Simulation summary

compound; symmetry; system; theory; remark; surface energy [J/m²]
kappa-Mo4Hf9B(21-30) slab; -; -; r²SCAN; -; 2.38
AgSbTe(101) slab; C2/m; -; r²SCAN; -; 0.20
RhYO3(301) slab; Pnma; -; PBEsol; may be polar; 1.81
Cd3Pd(001) slab; I4/mmm; -; r²SCAN; -; 0.88
LiSnTe2; C2/c; (001) surface; r²SCAN; -; 0.23
spinel MnFe2O4; Fd-3m; (311) surface; r2SCAN+U; -; 1.44
RhAcSr(001) slab; Pnma; -; r²SCAN; -; 0.49
NiCu8; I4/mmm; (100) surface, no spin; r²SCAN; -; 1.88
CdCu2SiTeSe3(001) slab; Cm; -; r²SCAN; -; 0.29
Fe2NiB; Pnma; (101) surface; r²SCAN; -; 2.43
Cu2CdSnSeS3; Cm; (001) surface; r²SCAN; may be polar; 0.91
orthorhombic MgSiN2(210) slab; Pna2_1; -; r2SCAN+rVV10; -; 2.44